First-principles data

Compound & System & Theory & Remark & new nitrogen–zinc bond length in the product [Å] \\
\hline
F-terminated wurtzite ZnO(10$\bar{1}$0) with 11.9 F/nm² & ligand transfer F* + Al(NMe2)3 → NMe2* + AlF(NMe2)2, which hands NMe2 to a top Zn atom (originally bonded to 4 F and 1 O), 1.34 nm² surface cell & r2SCAN+rVV10 & the surface is metastable, as it has a lower form & 1.99 \\